Calculated properties

compound  space group  system  method  remark  result
W$_4$B$_3$  C2/m, monoclinic  (1 1 0) facet, 11.8 Å film  MS0  -  E$_{vac}$ − E$_F$ 3.92 eV
FeNb2O6  C2/m  -  SevenNet-0 (machine-learned potential)  without LO-TO splitting  highest phonon wavenumber at q = 0 (without LO–TO splitting) 835 1/cm
Pt3CuAl6  P3m1  (11-20) surface, 6.3 Å film  r2SCAN meta-GGA  -  surface energy σ 1.49 J/m²
BaPb$_2$Br$_3$I$_3$  P$\bar{6}$, hexagonal  -  DFT (PBEsol)  -  incompressibility 36 GPa